Computed values

crystal & symmetry & case & functional & remark & result \\
\hline
nickel palladium sulfide (NiPd$_{3}$S$_{4}$) & P4$_{2}$/m, No. 84 & - & DFT (r2SCAN) & - & bulk modulus 125 GPa \\
ordered Ga$_{0.875}$Al$_{0.125}$Sb & F$\bar{4}$3m, No. 216 & Sn-for-Al substitution ($\mathrm{Sn_{Al}}$) & a hydrogen-like model (on r2SCAN+rVV10's band mass) & a hydrogen-like estimate & HSE06 donor charge transition level below the conduction band minimum 0.01 eV; HSE06 depth of the defect's deepest level from the nearer band edge 0.01 eV \\
Li4CuAgGe2 & R-3m & - & r2SCAN+rVV10 & - & formation energy per atom -0.30 eV/atom \\
barium nickel oxide (Ba$_{3}$Ni$_{2}$O$_{6}$) & I4/mmm, No. 139 & - & DFT (r2SCAN) & - & formation energy per atom -2.05 eV/atom \\
Ca$_{2}$MgTeO$_{6}$ & C2/m, No. 12 & - & DFT (r2SCAN) & - & formation energy per atom -2.53 eV/atom \\
intermetallic Ta$_{5}$Ru$_{6}$Rh & Immm, No. 71 & dilute Co dopant & DFT (r2SCAN) & - & E$_{sol}$(Co) 0.01 eV; cobalt solution energy E$_{sol}$ at saturation 0.01 eV; change in crystal volume on incorporating a single cobalt impurity -1.2 Å³ \\
intermetallic SrGdBi & P4/nmm, No. 129 & - & r2SCAN+rVV10 & - & cell volume per atom 34.4 Å³ per atom \\
bismuth cobalt sulfide (BiCoS) & P2$_{1}$3, No. 198 & - & hybrid DFT (HSE06) & - & calculated energy band gap 0.95 eV \\
yttrium zirconium nitride (Y$_{2}$Zr$_{2}$N$_{3}$) & R$\bar{3}$m, No. 166 & - & DFT (r2SCAN) & - & Wulff-averaged surface energy 1.228 J/m2; area fraction of the dominant facet family in the Wulff shape 57 %; flatness of the equilibrium crystal habit 1; degree of elongation of the equilibrium particle shape 1.06; equilibrium morphology sphericity 0.85; formation energy of a 5-nanometer particle -1.444 eV/atom \\
BiAsSe & Pnma, No. 62 & - & HSE06 with spin-orbit coupling & - & difference between the direct and fundamental band gaps (HSE06+SOC) 0.29 eV; decrease in the HSE06 bandgap on including SOC -0.06 eV \\
Ca3NCl3 & I4132 & - & DFT (r2SCAN) & - & cell volume per atom 22.1 Å³ per atom \\
Cd$_{3}$TeS$_{2}$ & Fdd2, No. 43 & - & r2SCAN+rVV10 & - & calculated density 5.25 g cm⁻³; ΔE vs. competing phases 23 meV/atom; cohesive energy E$_{c}$ 2.78 eV/atom \\
intermetallic LiGdCu$_{4}$ & F$\bar{4}$3m, No. 216 & - & DFT (r2SCAN) & - & largest local moment 7.14 μB; μ$_{0M}$ 0.00 T; Fermi-level spin polarization magnitude 0.00 %; energy gain of the FM state over the most stable alternative spin configuration -22 meV per magnetic atom \\
Cd3ZnTe4 & P-43m & (210) surface & r2SCAN+rVV10 & - & surface energy γ 0.46 J/m2 \\
nickel cobalt rhodium sulfide (NiCo$_{8}$Rh$_{15}$S$_{32}$) & C2/m, No. 12 & - & hybrid DFT (HSE06) & - & calculated energy band gap 0.52 eV \\
tantalum aluminum nitride (Ta$_{3}$Al$_{2}$N) & P4$_{1}$32, No. 213 & - & DFT-PBEsol & - & net magnetization 0.00 μB/atom \\
calcium platinum oxide (CaPt$_{3}$O$_{6}$) & Cmmm, No. 65 & - & r2SCAN+rVV10 & - & shear modulus 71 GPa; Young's modulus E 193 GPa \\
V5SiC2 & I4/mcm & interstitial B & DFT (r2SCAN) & with one C atom pushed out of its site & binding energy of a single interstitial B atom -1.51 eV; V(host + one B atom) − V(host) 7.2 Å³ \\
Zn2BeO3 & Imm2 & - & hybrid DFT (HSE06) & - & calculated energy band gap 3.57 eV \\
CdAlSbS & R3m, No. 160 & - & DFT (r2SCAN) & - & calculated minimum direct band gap 0.67 eV \\
ordered Mg$_{0.8}$Cd$_{0.2}$Se & P3m1, No. 156 & P-for-Se substitution ($\mathrm{P_{Se}}$) & r2SCAN+rVV10, against HSE06's band edges & - & acceptor ionisation energy (E$_{A}$ − E$_{V}$) 1.03 eV; deepest defect energy level (above the VBM or below the CBM, whichever is closer) 1.03 eV \\
hexagonal OsB & - & (10$\bar{1}$1) slab & DFT (r2SCAN) & - & surface energy γ 3.43 J/m2 \\
intermetallic V$_{6}$Fe$_{7}$ & R$\bar{3}$m, No. 166 & (02$\bar{2}$1) slab & DFT (r2SCAN) & - & surface energy γ 2.62 J/m2 \\
ordered Hf$_{0.875}$Ti$_{0.125}$C$_{2}$N$_{4}$ & C2, No. 5 & - & r2SCANh & - & cell volume per atom 15.8 Å³ per atom \\
magnesium scandium oxide (Mg$_{3}$ScO$_{4}$) & Pm$\bar{3}$m, No. 221 & - & DFT (r2SCAN) & - & calculated energy band gap 0.00 eV \\
gallium aluminum antimonide (GaAl$_{2}$Sb$_{3}$) & Cc, No. 9 & - & DD-r2SCANH with spin-orbit coupling & - & lowest direct band-to-band transition energy minus band gap in DD-r2SCANH 0.02 eV \\
Bi$_{8}$In$_{4}$Nb$_{3}$ReO$_{28}$ & P1, No. 1 & (010) slab & DFT (r2SCAN) & - & surface energy γ 0.79 J/m2 \\
intermetallic YNi$_{5}$ & P6/mmm, No. 191 & - & DFT (r2SCAN) & - & largest local moment 0.51 μB; μ$_{0M}$ 0.28 T; Fermi-level spin polarization magnitude 52 %; energy gain of the FM state over the most stable alternative spin configuration 25 meV per magnetic atom \\
intermetallic Ag$_{3}$Au$_{3}$In & P6$_{3}$/m, No. 176 & (0001) slab & the study of adsorption in HSE06+D4 (starting from r2SCAN's structures) & - & E$_{ads}$(H) from HSE06+D4 0.07 eV; E$_{ads}$(Cl) from HSE06+D4 -0.83 eV; E$_{ads}$(H) − E$_{ads}$(Cl) (HSE06+D4) 0.90 eV \\
arsenopyrite-type IrN$_{2}$ & - & interstitial Si ($\mathrm{Si_{i}}$) & r2SCAN, against HSE06's band edges & - & donor ionisation energy (E$_{C}$ − E$_{D}$) 0.70 eV; acceptor ionisation energy (E$_{A}$ − E$_{V}$) 0.80 eV; deepest defect energy level (above the VBM or below the CBM, whichever is closer) 0.44 eV \\
CaPb31Se32 & Pm-3m & - & r2SCAN+rVV10 & - & bulk modulus 54 GPa \\
perovskite NdMnO$_{3}$ & - & - & r2SCAN+U & - & bulk modulus 152 GPa \\